{"formula": "C10H14O4Pt", "sg": "P-1", "case": "at 4 GPa", "xc": "HSE06+D3(BJ)", "computed minimum vertical band gap [eV]": 3.489}
{"formula": "PbB2ZrO6", "sg": "R-3", "case": "at 12 GPa", "xc": "LDA", "computed minimum vertical band gap [eV]": 3.764}